{"compound": "Ru(DMPD)2/O3 thermal ALD process for Ru on Ru(0001)", "system": "doses: 10 Pa for 2 s then 100 Pa for 10 s, with 5 s purges, dmpd: 2,4-dimethylpentadienyl", "method": "a mean-field microkinetic model on rev-vdW-DF2 (worse than guessing on published processes)", "remark": "this model missed its lab check; the model has no sink for the precursor's carbon, so any that stays limits growth; no growth of Ru, with solid RuO2 favoured; that may be false, as this functional puts deposition too far uphill", "net Ru growth per cycle (100 °C) [atoms/nm²]": 0.00, "net Ru growth per cycle (200 °C) [atoms/nm²]": 0.059}
{"compound": "4H-SiC", "space_group": "P63mc", "system": "As on Si's site next to N on C's site, 4H polytype, charge +1, spin 1/2, on the hexagonal site of C and the quasi-cubic site of Si, about Cs symmetry, nucleus: As with 3 C at 1.92 Å, part of the defect and with the most spin", "method": "PBEsol on HSE06 geometries", "remark": "the isotropic part lacks core polarization; in a test radical the isotropic part was over 25% off the all-electron value", "isotropic ⁷⁵As hyperfine coupling a [MHz]": 1695, "axial ⁷⁵As hyperfine coupling b (A∥ = a + 2b) [MHz]": 131}
{"compound": "Ba2Bi3", "space_group": "Immm", "system": "r2SCAN structure, axes a < b < c", "method": "HSE", "remark": "without dispersion, so weakly bound layers or chains may lie too far apart", "product ρλ of resistivity and mean free path (constant mean free path, along a) [×10⁻¹⁶ Ω m²]": 35.0, "product ρλ of resistivity and mean free path (constant mean free path, along b) [×10⁻¹⁶ Ω m²]": 12.9, "product ρλ of resistivity and mean free path (constant mean free path, along c) [×10⁻¹⁶ Ω m²]": 258, "product ρλ of resistivity and mean free path (constant mean free path, from the conductivity's mean over directions) [×10⁻¹⁶ Ω m²]": 27.3}
{"compound": "hydroxylated α-quartz SiO2(0001) with 9.7 geminal silanols per nm², after adsorption of 0.7 HF per nm²", "system": "surface area of 1.44 nm² per cell", "method": "r²SCAN+rVV10", "remark": "from a provisional projection", "mean H-O ICOHP (added H bonded to 1 O) [eV]": -9.14, "mean H-O bond order ICOBI (added H bonded to 1 O)": 0.82}
{"compound": "a-InGaZnO4 cooled at a rate of 3 × 10¹² K/s", "system": "In atom (bonded to 5 O; 3.92 Å from the defect) at an O vacancy holding one H (charge +1; as H on metal; the missing O was bonded to 2 In, 1 Ga and 1 Zn; nearest metals In at 2.1 Å, Zn at 2.2 Å, Ga at 2.2 Å, In at 2.8 Å and Ga at 3.3 Å)", "method": "r²SCAN", "remark": "not checked against measurements; a learned potential made the glass; includes a lasting rearrangement of the glass; without the cell's charged background, about 0.2 eV higher per unit of positive charge; with the core hole its sign may differ", "initial-state In 1s binding-energy shift (relative to its element's mean in the defect-free film) [eV]": 0.26, "initial-state In 1s binding-energy shift (relative to the same atom without the defect) [eV]": 0.10}
{"compound": "second transition state in the aqueous cleavage of the Si-Si bond of Si(SiH3)F2-SiH3 (a cluster model of silicon) by HF", "system": "3 further explicit waters, etchant at 1 mol/L, associative path; at this point: Si-Si breaks and 2 H transfers", "method": "B3LYP-D4/C-PCM", "Si-Si distance (bond to the leaving group) [Å]": 3.597, "magnitude of the imaginary frequency [cm-1]": 382}
{"compound": "free-standing pentagonal PdS2 ML with N on one S site", "method": "dielectric-dependent range-separated hybrid r²SCAN", "most stable charge with Fermi level in mid gap [e]": 0.00, "highest stable charge [e]": 1, "lowest stable charge [e]": -1}
{"compound": "gas-phase dissociative ionization e⁻ + FeCp(SiH3)(CO) → FeCp(SiH3)⁺ (rearranged) + CO + 2 e⁻", "method": "PBE0-D3(BJ)//ωB97X-D3(BJ)", "remark": "not checked against measurements", "thermochemical threshold energy at 0 K [eV]": 8.26}
{"compound": "second intermediate in the aqueous cleavage of the Si-O bond of Si(NHSiH3)2(OH)-OSiH3 (a cluster model of silicon oxynitride) by acid hydrolysis with H3O⁺", "system": "3 further explicit waters, etchant at 1 mol/L, associative path; at this point: adduct", "method": "B3LYP-D4/C-PCM", "Si-O distance (bond to the leaving group) [Å]": 1.646}
{"compound": "subsurface interstitial N under the Rh(110) surface", "system": "1.6 N atoms/nm², most stable site up to 2.15 Å deep", "method": "rev-vdW-DF2", "height of N above the clean surface's top atoms [Å]": -0.64, "distance from N to the nearest Rh [Å]": 1.83, "Bader charge of N [e]": -0.71}
{"compound": "bare (0001) surface of α-Al2O3", "system": "surface Al atom (bonded to 3 O, and to O of the adsorbate; 0.3 Å above the adsorbate-free surface's top heavy atom) beside intact adsorbed CO2, coverage = 0.73/nm2", "method": "r²SCAN ΔSCF on r²SCAN+rVV10 geometries", "remark": "its calibration, in a metal, may not carry over", "core-level Al 2p3/2 binding energy (from the vacuum level of the adsorbate-free surface, calibrated to one measured line) [eV]": 79.11}
{"compound": "Si", "space_group": "Fd-3m, cubic", "system": "Pb on Si's site at the coherent twin boundary on (111), q = 0, with respect to the same defect in the bulk", "method": "HSE06 on r²SCAN geometries (VASP)", "remark": "not checked against measurements", "site energy (1.2 Å from the fault's middle, in hexagonal stacking) [eV]": -0.070, "site energy (2.0 Å from the fault's middle, in cubic stacking) [eV]": -0.012}